Task: estimate the r2SCAN result for CdMgO2 [R-3m].
Answer: density ρ 6.27 g/cm³, formation energy with respect to competing phases 59 meV per atom and cohesive energy (E_coh) 4.17 eV/atom